Computed values

Calculations on half-Heusler NbRhSn with HSE06 yield a computed minimum direct energy gap of 1.55 eV, a computed band gap in the presence of spin-orbit coupling of 1.28 eV and a computed direct band gap with SOC of 1.45 eV. Calculations on hexagonal Zr2PdGa3 (space group P6_3/mmc) with r²SCAN yield an average volume per atom of 17.0 Å³ per atom. With r2SCAN+rVV10, we obtain for orthorhombic KP5 (space group Pmc2_1) a formation energy relative to the convex hull of 0.0 meV per atom, an atomization energy per atom of 3.41 eV/atom and a calculated density of 2.24 g/cm3. Calculations on rhombohedral (S8)3(AsBr3) (space group R3m) with r2SCAN+rVV10 yield a nearest-neighbour spacing d(S–S) of 2.05 angstrom and a NN As–Br separation of 2.37 angstrom. With r²SCAN, we obtain for rhombohedral Ca3Pt8In (space group R3m) a resistivity × MFP, worst axis of 21.7 ×10⁻¹⁶ Ω m². Calculations on Ti3TaRh2 (space group P4/mmm) with r²SCAN yield a resistivity × MFP, worst axis of 39.5 ×10⁻¹⁶ Ω m². Calculations on hexagonal NbNiGa (space group P6_3/mmc) with r²SCAN yield a Nb 4d partial density of states at the Fermi level per eV per Nb atom of 1.20, a Ni 3d partial density of states at the Fermi level per eV per Ni atom of 0.78, a Ga 4s partial density of states at the Fermi level per eV per Ga atom of 0.033 and a Ga 4p partial density of states at the Fermi level per eV per Ga atom of 0.29. With r²SCAN, we obtain for tetragonal ScFe2Al4 (space group I4/mmm) a nearest-neighbour spacing d(Fe–Fe) of 2.51 angstrom, a nearest-neighbour spacing d(Al–Al) of 2.58 angstrom and a NN Sc–Al separation of 2.74 angstrom. With r²SCAN, we obtain for CaY3Au2 (space group Pmc21) a main component Vzz of the EFG tensor at Ca of -0.30 ×10²¹ V/m², an asymmetry parameter η of the Ca EFG tensor of 0.13, a magnitude of the Ca quadrupole coupling constant of 0.294 MHz and a position of the highest-frequency peak in the calcium NQR spectrum of 0.063 MHz. With r²SCAN, we obtain for rhombohedral CsNF6 (space group R-3m) an average atomic basin volume of cesium from Bader analysis of 35.6 Å³, an average atomic basin volume of nitrogen from Bader analysis of 3.7 Å³ and an average atomic basin volume of fluorine from Bader analysis of 14.2 Å³. With r2SCAN+U, we obtain for monoclinic MgMn3TiO8 (space group C2/m) an electron effective mass along the b axis of 1.4 mₑ, an effective electron mass at 2° to the a direction of 4.0 mₑ and an electron effective mass in a direction tilted 2 degrees from the perpendicular to the ab plane of 29 mₑ. With r²SCAN, we obtain for tetragonal Zn5Ga8Al (space group I-4) a Zn 3d orbital occupancy per atom of 10, a zinc 3d band centre (filled states only, Fermi level at zero) of -7.83 eV, a Ga 4s orbital occupancy per atom of 1.2, a gallium 4s band centre (filled states only, Fermi level at zero) of -6.33 eV, a Ga 4p orbital occupancy per atom of 2.4 and a gallium 4p band centre (filled states only, Fermi level at zero) of -3.93 eV. With r²SCAN, we obtain for orthorhombic Sc2Ni3B6 (space group Cmmm) a Drude plasma frequency of 3.57 eV, a r.m.s. Fermi speed of 3.36 ×10⁵ m/s, a ρλ of 14.7 ×10⁻¹⁶ Ω m², a ħω_p,min of 2.86 eV, a largest intraband plasma frequency of 3.94 eV and an electrical resistivity times electron mean free path (ρ·λ) for transport along the best axis of 11.2 ×10⁻¹⁶ Ω m². With r2SCAN+rVV10, we obtain for Tl2Pb3UTe6 (space group C2/m) an average atomic basin volume of thallium from Bader analysis of 30.4 Å³, an average atomic basin volume of lead from Bader analysis of 28.7 Å³, an average atomic basin volume of uranium from Bader analysis of 23.7 Å³ and an average atomic basin volume of tellurium from Bader analysis of 41.5 Å³. Calculations on tetragonal CsLiZnS2 (space group I-4m2) with r²SCAN yield an elastic shear modulus of 22.6 GPa, a tensile modulus of 55.3 GPa, a Poisson's ratio of 0.22, a calculated density of 3.86 g/cm3, a modulus of hydrostatic compression of 33.1 GPa and a universal anisotropy index (5G_V/GR + KV/KR − 6) of 0.27. Calculations on trigonal Ba3Sc2AmO9 (space group P-3m1) with r²SCAN yield an effective mass of electrons of 8.80 mₑ.